Simulation summary

Formula; Space group; Case; Functional; Remark; Result
zinc-blende GaAs; F-43m; O on As's site next to Si on Ga's site, charge +2, Cs symmetry, local vibrational mode: the 2nd highest of 4; PBEsol at r2SCAN's lattice; -; harmonic wavenumber (64-site cell, one k-point) 387 cm-1
AlN(10-10) surface with each top-layer Al capped by one OH and each top-layer N by one H; -; "band of the C-H stretch of CH3 bonded to N (the highest in wavenumber of 3 such; one mode per cell) at the reacting site after the step O-H* + Hf(NMe2)4 → O-Hf(NMe2)3* + HNMe2, simulation cell of 0.9 nm²"; r2SCAN+rVV10; "noisy force constants; the product may have lower forms"; "harmonic wavenumber 3069 cm-1; anharmonic wavenumber (Morse estimate) 2940 cm-1; harmonic wavenumber with D in place of H 2267 cm-1"
α-cristobalite SiO2(101) with 4.9 single silanols per nm²; -; "band of the bend of OH bonded to Si (mixed with the Si-O stretch of OH bonded to Si; motion of the slab's own bonds; one mode per cell) at the reacting site before the step O-H* + RuCp2 → O-Ru(C5H5)* + CpH, 1.6 nm² cell"; rev-vdW-DF2; such values missed their lab check in r2SCAN+rVV10; harmonic wavenumber 976 cm-1
fluorinated rutile TiO2(110), with 5.2 terminal F and 5.2 bridging F per nm²; -; "band of the symmetric Ti-F stretch of F bonded to two Ti (mixed with the motion of the slab's own bonds; 6 modes per cell), simulation cell of 1.1 nm²"; PBEsol; "such values missed their lab check in r2SCAN+rVV10; one of several forms of this termination; less sure, as it couples to atoms that were held"; harmonic wavenumber (intensity-weighted mean) 530 cm-1
HfZrO4; Pc; Al on Hf's site next to C on O's site, polar orthorhombic phase, Hf and Zr in alternate (001) planes, charge +3, at a 3-fold site of O, C1 symmetry, local vibrational mode: the 2nd highest of 3, an asymmetric O-C-O stretch; RPBE at r2SCAN's lattice; its lab check passed, but had no case like this; harmonic wavenumber 1254 cm-1
zinc-blende CdTe; F-43m; P on Te's site next to P on Te's site, charge +1, C2v symmetry, local vibrational mode: the 3rd highest of 5, shared by the defect's P and P; PBEsol at r2SCAN's lattice; -; harmonic wavenumber (64-site cell, one k-point) 245 cm-1
3C-gallium phosphide; -; V_P-H_i complex, charge +2, C3v symmetry, local vibrational mode: the highest of 2, mainly a stretch of Ga-H; r²SCAN; -; "harmonic wavenumber 1551 cm-1; harmonic wavenumber (64-site cell, one k-point) 1542 cm-1; harmonic wavenumber (D in place of the defect's H) 1104 cm-1"
diamond-cubic germanium; -; S_Ge-O_i complex, at the measured lattice, charge +1, Cs symmetry, local vibrational mode: the 2nd highest of 3; RPBE; the cell may be too small; harmonic wavenumber (64-site cell, one k-point) 435 cm-1